First-principles data

## pristine W(110), reaction Et2S2 → C2H5S* + C2H5S* (Et2S2 = diethyl disulfide), 1.13 nm² cell, gas at 10 Pa
transition-state theory on r²SCAN+rVV10 results
remark: this method missed its lab check on sticking probabilities; a lower, reacted state exists; an upper limit; no saddle was found
log10 of the net rate per site in s⁻¹, ignoring competing reactions (150 °C): 4.4
log10 of the net rate per site in s⁻¹, ignoring competing reactions (250 °C): 4.3
log10 of the net rate per site in s⁻¹, ignoring competing reactions (350 °C): 4.3
log10 of the net rate per site in s⁻¹, ignoring competing reactions (450 °C): 4.2

## a-Si3N4 with an areal density of 4.3 per nm² for NH2 and 4.3 per nm² for NH, reaction RuO4 → RuO4* (in which the surface's Si-N bond parts), 1.16 nm² cell, gas at 10 Pa
transition-state theory on r²SCAN+rVV10 results
remark: this method missed its lab check on sticking probabilities; an electron probably moves on adsorption; an unconfirmed saddle; its edge-sharing tetrahedra may be unusually reactive; its electronic state is in doubt; one patch of a glass that a learned potential made; the slab has a lower form; with estimated vibrations
log10 of the net rate per site in s⁻¹, ignoring competing reactions (150 °C): -6.1
log10 of the net rate per site in s⁻¹, ignoring competing reactions (250 °C): -5.0
log10 of the net rate per site in s⁻¹, ignoring competing reactions (350 °C): -4.2
log10 of the net rate per site in s⁻¹, ignoring competing reactions (450 °C): -3.7

## amorphous SiO2 with 4.1 OH/nm², reaction [C6H4N3]* + HfCp(NMe2)3 → NMe2* + [C6H4N3]Hf(C5H5)(NMe2)2 (HfCp(NMe2)3 = (cyclopentadienyl)tris(dimethylamido)hafnium) at a full inhibitor layer of benzotriazole (bound by benzotriazole + OH* → C6H4N3* + H2O; 2.1 per nm²), less one molecule per cell,, 1.45 nm² cell, gas at 10 Pa
transition-state theory on HSE06-D3(BJ)//r²SCAN+rVV10 results
remark: not checked against measurements; an unconfirmed saddle; one patch of a glass that a learned potential made; the reference layer relaxed to a lower form; the slab has a lower form; with estimated vibrations
log10 of the net rate per site in s⁻¹, ignoring competing reactions (150 °C): -5.4
log10 of the net rate per site in s⁻¹, ignoring competing reactions (250 °C): -5.3
log10 of the net rate per site in s⁻¹, ignoring competing reactions (350 °C): -5.3

## amorphous Al2O3 with 7.2 OH/nm², reaction O-H* + GaCl3 → O-GaCl2* + HCl at a full inhibitor layer of (dimethylamino)trimethylsilane (bound by SiMe3(NMe2) + H* → SiC3H9* + C2H7N; 2.7 per nm²), 1.11 nm² cell, gas at 10 Pa
transition-state theory on rev-vdW-DF2//r²SCAN+rVV10 results
remark: not checked against measurements; one patch of a glass that a learned potential made; the slab has a lower form; with estimated vibrations
log10 of the net rate per site in s⁻¹, ignoring competing reactions (150 °C): -2.0
log10 of the net rate per site in s⁻¹, ignoring competing reactions (250 °C): -1.8
log10 of the net rate per site in s⁻¹, ignoring competing reactions (350 °C): -1.6